{"formula": "triclinic Al₂InGa₃As₂N₄", "sg": "P1", "xc": "AM05", "m_e* [m₀]": 0.13}
{"formula": "cubic Au₂Pb", "sg": "Fd-3m", "case": "neutral Pb-site vacancy (V_Pb), Pb-rich limit, 24-atom supercell", "xc": "r2SCAN+rVV10", "remark": "doubtful", "defect formation enthalpy ΔH_f [eV]": 0.88}
{"formula": "monoclinic TaSnS₂Se₂", "sg": "P2/m", "case": "freestanding sheet, thickness of 2 layers", "xc": "WC", "N(E) within ~0.2 eV of E_F [states/eV per atom]": 0.383}
{"formula": "rhombohedral AuInSeTe", "sg": "R3m", "case": "In-site Pb (Pb_In), 1 out of 7", "xc": "GGA-PBE", "remark": "doubtful", "N(E) within ~0.4 eV of E_F [states/eV per atom]": 0.209}